Calculated properties

Formula; Case; Theory; Remark; Result
Al(C2H5)3 adsorbed on Al-terminated θ-CuAl2(001) precovered with 2.2 dmap per nm²; 1.83 nm² cell, dmap: 1-dimethylamino-2-propoxide; RPBE//rev-vdW-DF2; "the same calculation in rev-vdW-DF2 missed its lab check on clean surfaces; the surface itself rearranges; it may split as it lands; the clean surface's cell may differ in width; it binds differently on the clean surface"; shift in adsorption energy vs. the clean surface (positive if weaker) 0.26 eV
short-circuited Ag(001)/PbTiO3(001)/Ag(001) capacitor with a tetragonal P4mm film; 17 cation planes thick, ending in PbO, fcc Ag strained to fit the film, abrupt single-domain model; r2SCAN+rVV10; not checked against measurements; "min. principal electrode strain for lattice matching to the film (tensile > 0) -5.0 %; highest eigenvalue of the in-plane strain tensor of the electrode matched to the film (tension positive) -5.0 %"